Calculated properties

Formula, Space group, Case, Theory, Remark, Result
clean Ru(0001), -, "C atom (in C5H7O2; bonded to O and 2 C, and to Ru of the surface) of the adsorbed product of the step Cu(acac)2 → Cu(acac)* + acac*, surface coverage 0.99 nm⁻²", r2SCAN ΔSCF on r2SCAN+rVV10 geometries, not checked against measurements; the product may have lower forms, "core-level C 1s binding-energy shift (relative to C bonded to 4 H in gaseous CH4, after adding the adsorbate-free surface's work function) 0.16 eV; initial-state part of the C 1s shift (relative to C bonded to 4 H in gaseous CH4, after adding the adsorbate-free surface's work function) 4.60 eV; final-state (screening) part of the C 1s shift (relative to C bonded to 4 H in gaseous CH4, after adding the adsorbate-free surface's work function) -4.44 eV"
amorphous InGaZnO4 of low density (5.53 g/cm³), -, "H atom (of a hydroxyl; nearest O at 0.968 and 2.86 Å; its O has Ga at 1.93 Å (which has 4 O), Zn at 2.03 Å (5 O)) at interstitial H (charge -1; as a hydroxyl; nearest metals Ga at 2.4 Å, Zn at 2.5 Å, In at 3.1 Å, Ga at 3.4 Å and Zn at 3.6 Å)", r²SCAN, "such values missed their lab check, which had only other elements; a learned potential made the glass; metals trap two of the electrons, and in HSE06 such forms are almost never as stable as charge +1; includes a lasting rearrangement of the glass", quadrupole coupling C_Q of ²H 0.296 MHz; field-gradient asymmetry η 0.04
amorphous Ga-Zn mixed oxide with a molar Ga-to-Zn ratio of 1:1, -, "O atom (bonded to 2 Ga and 2 Zn; 3.07 Å from the defect) at an O vacancy (charge 0; the missing O was bonded to 1 Ga and 3 Zn; nearest metals Ga at 1.6 Å, Zn at 1.8 Å, Zn at 2.5 Å, Zn at 2.7 Å and Ga at 3.6 Å)", LAK on r2SCAN geometries, such values missed their lab check; a learned potential made the glass, quadrupole coupling C_Q of ¹⁷O 3.35 MHz
"substrate-free Hf0.5Zr0.5O2 film 3 cation layers thick, cut parallel to the (-111) plane of the monoclinic P21/c crystal", -, "alternating Hf/Zr planes, optimized in-plane lattice constants, areas from the as-cut cell, no adsorbates", r2SCAN+rVV10, not checked against measurements, surface energy (mean of both faces) 1.38 J/m2; energy relative to the bulk monoclinic (P21/c) phase 629.9 meV per cation; magnitude of the difference between its faces' vacuum levels 0.00 eV
NiPdAs, No. 189, DFT-r2SCAN optimised crystal structure, LAK + Boltzmann transport with a constant mean free path, the same calculation in r2SCAN missed its lab check, apparent carrier density from the size of the mean Hall coefficient at 295 K 40.7 ×10²² cm⁻³; Hall mobility at 295 K per nm of mean free path 0.116 cm²/(V s)
beta-trisilicon tetranitride, -, "point defect Au_Si, charge 0, spin 1/2, about C1 symmetry, nucleus: N with 2 Si at 1.73 to 1.74 Å and 1 Au at 2.05 Å, 3.05 Å from the atom with the most spin", r2SCAN on HSE06 geometries, the ground state is unsure, net spin on the atom (in its Voronoi cell) 0.101 electrons
P at the coincidence interface of Mo(110) with Si-terminated 3C-SiC(111), -, "one solute atom per 0.84 nm², matched at 6:5 surface cells, rotated by 19.5°, SiC strained by 2.3% and 0.2%", PBEsol, "the same calculation in r2SCAN missed its lab check; an idealized interface, with no sites tried inside the SiC", Rice-Wang change in the work of separation per solute atom (negative if embrittling) (solute on the Mo fracture surface) -1.17 eV
CHCC on Cu(111), -, -, rev-vdW-DF2, this method missed its lab check, formation energy (against CH4(g) and H2(g)) 5.99 eV
"thermal ALD of RuAl on Al-terminated RuAl(100) from Ru(tmm)(CO)3, then AlH3(N(CH3)3)", -, "doses: 10 Pa for 2 s then 100 Pa for 10 s, with 5 s purges, tmm: trimethylenemethane", a mean-field microkinetic model on optB88-vdW//rev-vdW-DF2 (worse than guessing on published processes), "this model missed its lab check; growth from the precursor alone may be false; the model has no sink for the precursor's carbon, so any that stays limits growth; some by-products' volatility is assumed; the cycles deposit an excess of the co-reactant's metal, off the film's composition, with solid Al2O3 favoured; the co-reactant alone keeps depositing its own metal", net Al growth per cycle (400 °C) 66000 atoms/nm²; net Ru growth per cycle (400 °C) 2.1 atoms/nm²
monoclinic hafnium dioxide, No. 14, "point defect C_i, q = +1, point group C1", PBEsol at r2SCAN's lattice, -, mean distance from C to 2 O neighbours (for the defect's C) 1.417 Å
reaction Co(CH3NC(CH2)NCH3)(Me-amd)* → Co(Me-amd)* + CH3NC(CH2)NCH3* on Si-terminated CoSi2(111), -, "Me-amd: N,N'-dimethylacetamidinate", rev-vdW-DF2, "the barrier may be too low, as DFT didn't follow the whole path", Co-N distance in the transition state (breaking bond) 2.73 Å; magnitude of the transition state's imaginary frequency (rigid slab) 75 cm-1; net Bader charge on the adsorbate in the transition state -1.33 e; zero-point correction to the forward barrier -0.09 eV
indium(III) nitride (InN), -, "point defect As_In, using elemental reference phases for the atomic chemical potentials", HSE06, an unsure finite-size correction; not checked against measurements, formation energy with Fermi level in mid gap -1.07 eV; most stable charge with Fermi level in mid gap 2 e; formation energy with Fermi level at valence band top (charge +2) -1.75 eV